At the PBEsol on rescaled r²SCAN geometries level, cleavage along a (10-10) plane decorated with He interstitials in Al1 N1 (space group P6_3mc) (wurtzite phase, He areal density 1.62 nm⁻², i.e. 1 per 4 in-plane primitive cells, no net charge, cleavage between atomic layers separated by 1.79 Å, mixed Al/N termination on each side) (remark: not checked against measurements; may depend on the slab's thickness) shows a relaxed ΔW_sep per He atom (bulk-to-surface E_seg, negative if embrittling) of -1.96 eV, a relaxed (W_sep − W_sep,pure)/W_sep,pure of -10.8 % and a relaxed work of separation W_sep (both surfaces combined) of 4.18 J m-2.